PBE predicts that the (100) surface of PtPdGeSi (Pmn21) (7.2 Å film) has a ⟨d_NN⟩ of 2.422 Å, a distance between the top and bottom atomic planes of the slab of 5.535 Å and a shortest interatomic distance d_min of 2.346 Å.